First-principles data

r²SCAN+rVV10 run on ScBi2FeO6 (space group R3, no. 146), +2.25% shear strain between [11-20] and [0001] (remark: not the ground state) finished: calculated bandgap energy = 1.92 eV
DFT (PBEsol) run on Li2O (space group Fm-3m), +3.6% biaxial strain in the (110) plane, other dimensions held finished: calculated direct band gap = 4.745 eV
r2SCAN meta-GGA run on TiMoRu3Ir3 (space group P4mm, no. 99) finished: crystallographic density Dx = 14.89 g cm⁻³, average nearest-neighbor distance ⟨dNN⟩ = 2.691 Å, lattice parameter a = 3.856 Å, cell parameter along the c axis = 7.674 Å, average distance from the Ir site to its 12 nearest neighbors = 2.726 Å
vdW-DF2 run on Ba3Hf2SnO9 (space group P4/mmm) (remark: doubtful) finished: hole effective mass mh* harmonically averaged over directions = 1.488 m₀